Computed values

## RhCo3 [Imm2]
r2SCAN results
ΔH_f: 0.01 eV per atom

## Fe5CoAl2 [Pbam]
LAK results
remark: doubtful: it includes the strain energy of another functional's geometry
ΔH_f: -0.12 eV per atom

## SrLaAgS2Se [Cmcm]
HSE06 results
ΔH_f: -1.78 eV per atom

## Hf4TiC5 [R-3m]
HSE06 results
ΔH_f: -1.02 eV per atom

## Re2Se3Te [P3m1]
LAK results
remark: doubtful: it includes the strain energy of another functional's geometry
ΔH_f: 0.03 eV per atom

## CaO2 [Pa-3]
TM results
ΔH_f: -2.03 eV per atom
expt.: CaO2 (C11, I4/mmm): formation enthalpy -652.7 kJ/mol (298.15 K)

## PbGeP2 [I-42d]
MS1 results
ΔH_f: 0.15 eV per atom

## RbNaZnS2 [C2/c]
mBEEF results
remark: doubtful: it includes the strain energy of another functional's geometry
ΔH_f: -1.18 eV per atom

## Y6N5F [C2/m]
PET-MAD-S 1.6 (machine-learned potential) results
ΔH_f: -2.17 eV per atom

## In5GaSb6 [C222]
PET-MAD-S 1.6 (machine-learned potential) results
ΔH_f: -0.23 eV per atom

## Ba2Au3Pb4As [P-4m2]
rMS-RPBEl results
ΔH_f: -0.47 eV per atom

## Ba2SrY3Ag3In3 [Imm2]
LDA results
remark: doubtful: it includes the strain energy of another functional's geometry
ΔH_f: -0.25 eV per atom